DFT results

GeSb2Se2Te2, ultrathin sheet by HSE06@PBE (remark: doubtful) => ionization potential (IP) 6.1 eV
rhombohedral NaNbO3(11-20) [R3c], 10.8 Å film by DFT (PBE) => ionization potential (IP) 6.5 eV
alpha-quartz GeO2(0001) [P3121], 5.6 Å film by hybrid DFT (HSE06) => ionization potential (IP) 9.1 eV
GeS, ultrathin sheet by HSE06@PBE => ionization potential (IP) 5.6 eV
AsBiF2N2 [C2/c], ultrathin sheet, 2 layers by PBE+D3(BJ) => ionization potential (IP) 6.0 eV
Sc2F3Br3, sheet by DFT (PBE) (remark: doubtful) => ionization potential (IP) 6.3 eV
Te5Se [C2], (100) surface, 17.5 Å film by DFT-LDA => ionization potential (IP) 5.1 eV
2H-S2Sn [P-3m1], ultrathin sheet, 1 layer by PBEsol+D3 => ionization potential (IP) 6.7 eV [observed: S2Sn (P-3m1): ionisation energy 6.54 eV]
S3Sb2 [R-3m], ultrathin sheet, 3 layers by HSEsol => ionization potential (IP) 6.0 eV
Cd2HgMg2S5(11-20) [R3m], 8.2 Å film by PBE+D3 => ionization potential (IP) 5.8 eV
Tl3AsSe2S [Cm], (010) surface, 9.6 Å film by DFT (r2SCAN) => ionization potential (IP) 4.8 eV
chalcopyrite CuGaSe2 [I-42d], (110) surface, 10.1 Å film by rSCAN => ionization potential (IP) 5.4 eV